## gas-phase dissociation Hf(NHMe)(OMe)3⁺ → Hf(OMe)3⁺ + NHMe
ωB97M-V//ωB97X-D3(BJ) results
remark: not checked against measurements
energy change on dissociation at 0 K: 2.48 eV

## gas-phase dissociation MoCp(allyl)(CO)2⁺ → MoCp(CO)2⁺ + allyl
ωB97M-V//ωB97X-D3(BJ) results
remark: not checked against measurements; a ground state's spin is unsure
energy change on dissociation at 0 K: 3.49 eV